With RPBE, we obtain for interstitial Zr in CoSi2 (Fm-3m) (remark: not checked against measurements) a relative formation energy of Zr (most stable site = 0) under extreme Co-rich conditions, at which a native defect forms at no energy cost of 0.23 eV, a relative formation energy of Zr (most stable site = 0) under extreme Si-rich conditions, at which a native defect forms at no energy cost of 0.00 eV and a formation energy relative to the most stable Zr site, at the midpoint of the chemical potential range of 0.00 eV.